First-principles data

compound & system & theory & remark & ⁴³Ca principal hyperfine constant A_1 (smallest in magnitude) [MHz] & Ca-43 hyperfine principal value with the intermediate modulus [MHz] & largest-magnitude principal value of the ⁴³Ca hyperfine tensor [MHz] \\
\hline
wurtzite AlN & Ca_Al-B_Al complex, charge +1, spin 1, about C1 symmetry, nucleus: Ca with 5 N at 2.18 to 2.92 Å, part of the defect, 2.92 Å from the atom with the most spin & HSE06 hybrid DFT & the isotropic part lacks core polarization & -5.32 & -5.69 & -15.6 \\